Computed values

Q: What does r2SCAN meta-GGA give for delta-Pd₂Al₃ ((112̄0) plane strained biaxially by -1%)?
A: The εzz (z normal to the (112̄0) plane) is 0.765 %.

Q: What does r2SCAN meta-GGA give for B₂PSb in R3m, rhombohedral ((112̄0) plane strained biaxially by +1.5%)?
A: The εzz (z normal to the (112̄0) plane) is -0.428 %.

Q: What does HSE06 hybrid DFT give for In₃Al₃Sb₂As₄ in P3m1, trigonal ((112̄0) plane strained biaxially by -1%)?
A: The εzz (z normal to the (112̄0) plane) is 0.660 %.

Q: What does HSE06 hybrid DFT give for CdZn3Se4 in R3m (-1.2% biaxial strain in the (11-20) plane)?
A: The εzz (z normal to the (112̄0) plane) is 0.998 %.

Q: What does r2SCAN meta-GGA give for In₅GaP₅As in P3m1, trigonal ((112̄0) plane strained biaxially by +1%)?
A: The εzz (z normal to the (112̄0) plane) is -0.646 %.

Task: estimate the HSE06 hybrid DFT result for Pb5S4Te in R-3m (-1% biaxial strain in the (11-20) plane).
Answer: εzz (z normal to the (112̄0) plane) 0.754 %

Q: What does r2SCAN meta-GGA give for Ge₂Sn₄Se₅Te in P3m1, trigonal ((112̄0) plane strained biaxially by -1.5%)?
A: The εzz (z normal to the (112̄0) plane) is 0.824 %.

Q: What does r2SCAN meta-GGA give for ordered Zn₀.₅Hg₀.₅Te in P3m1, trigonal ((112̄0) plane strained biaxially by -1.5%)?
A: The εzz (z normal to the (112̄0) plane) is 1.482 %.

Q: What does HSE06 hybrid DFT give for delafossite ScCuO₂ in R3̄m, rhombohedral ((112̄0) plane strained biaxially by +1.5%)?
A: The εzz (z normal to the (112̄0) plane) is -1.035 %.

Q: What does HSE06 hybrid DFT give for zinc(II) oxide in P6₃mc, hexagonal ((112̄0) plane strained biaxially by +1%)?
A: The εzz (z normal to the (112̄0) plane) is -1.022 %.

Q: What does HSE06 hybrid DFT give for ordered ZnS₀.₅Te₀.₅ in P3m1, trigonal ((112̄0) plane strained biaxially by +1.2%)?
A: The εzz (z normal to the (112̄0) plane) is -0.864 %.

Q: What does HSE06 hybrid DFT give for CdGaSbS in R3m (-2.4% biaxial strain in the (11-20) plane)?
A: The εzz (z normal to the (112̄0) plane) is 1.731 %.

Task: estimate the r2SCAN meta-GGA result for YSH in P6̄m2, hexagonal ((112̄0) plane strained biaxially by -1.6%).
Answer: εzz (z normal to the (112̄0) plane) 0.748 %

Task: estimate the r2SCAN meta-GGA result for ilmenite-type zinc metagermanate ((112̄0) plane strained biaxially by +3%) (remark: doubtful: two programs disagree under PBEsol).
Answer: εzz (z normal to the (112̄0) plane) -1.817 %

Q: What does r2SCAN meta-GGA give for Ti₄GaSn in P6̄m2, hexagonal ((112̄0) plane strained biaxially by -3%)?
A: The εzz (z normal to the (112̄0) plane) is 2.023 %.

Q: What does HSE06+D3 give for YFI₂ in P6₃/mmc, hexagonal ((112̄0) plane strained biaxially by -3%)?
A: The εzz (z normal to the (112̄0) plane) is 1.589 %.

Q: What does r2SCAN meta-GGA give for ordered Ga₀.₅Al₀.₅As₀.₂₅Sb₀.₇₅ in P3m1, trigonal ((112̄0) plane strained biaxially by -2%)?
A: The εzz (z normal to the (112̄0) plane) is 1.341 %.

Task: estimate the HSE06 hybrid DFT result for 15R-SiC in R3m (+1.6% biaxial strain in the (11-20) plane).
Answer: εzz (z normal to the (112̄0) plane) -0.468 %

Q: What does r2SCAN meta-GGA give for ordered In₀.₅Al₀.₅N in P3m1, trigonal ((112̄0) plane strained biaxially by +0.5%)?
A: The εzz (z normal to the (112̄0) plane) is -0.377 %.

Q: What does r2SCAN meta-GGA give for TaCrC in P3m1 (+0.75% biaxial strain in the (11-20) plane)?
A: The εzz (z normal to the (112̄0) plane) is -0.398 %.

Q: What does r2SCAN meta-GGA give for Ti₆O in P3̄1m, trigonal ((112̄0) plane strained biaxially by -2%)?
A: The εzz (z normal to the (112̄0) plane) is 1.723 %.

Task: estimate the r2SCAN meta-GGA result for LaPbSbO₆ in P312, trigonal ((112̄0) plane strained biaxially by -1%).
Answer: εzz (z normal to the (112̄0) plane) 0.981 %

Task: estimate the r2SCAN meta-GGA result for trigonal barium disilicide in P3̄m1, trigonal ((112̄0) plane strained biaxially by -1.5%).
Answer: εzz (z normal to the (112̄0) plane) 0.784 %

Q: What does r2SCAN meta-GGA give for 2H-gallium(III) arsenide ((112̄0) plane strained biaxially by -1.5%)?
A: The εzz (z normal to the (112̄0) plane) is 0.875 %.

Task: estimate the r2SCAN meta-GGA result for Ga₄In₂PSb₅ in P3m1, trigonal ((112̄0) plane strained biaxially by +2.4%).
Answer: εzz (z normal to the (112̄0) plane) -1.363 %

Task: estimate the r2SCAN meta-GGA result for Ta₂Nb₂CN in P3m1, trigonal ((112̄0) plane strained biaxially by -2%).
Answer: εzz (z normal to the (112̄0) plane) 1.470 %

Task: estimate the r2SCAN meta-GGA result for Pt3Au2 in P-3m1 (+2% biaxial strain in the (11-20) plane).
Answer: εzz (z normal to the (112̄0) plane) -1.798 %

Q: What does r2SCAN meta-GGA give for Zr₂Se in P6₃/mmc, hexagonal ((112̄0) plane strained biaxially by +1%)?
A: The εzz (z normal to the (112̄0) plane) is -0.901 %.

Task: estimate the r2SCAN meta-GGA result for hexagonal PtSn ((112̄0) plane strained biaxially by -0.8%).
Answer: εzz (z normal to the (112̄0) plane) 0.957 %

Q: What does r2SCAN meta-GGA give for iron monoboride in P6̄m2, hexagonal ((112̄0) plane strained biaxially by +2.25%)?
A: The εzz (z normal to the (112̄0) plane) is -1.549 %.

Q: What does r2SCAN meta-GGA give for Ni₂Co₃Pd in P6̄m2, hexagonal ((112̄0) plane strained biaxially by -0.5%)?
A: The εzz (z normal to the (112̄0) plane) is 0.507 %.

Task: estimate the r2SCAN meta-GGA result for alpha-bismuth ((112̄0) plane strained biaxially by +1.6%).
Answer: εzz (z normal to the (112̄0) plane) -1.029 %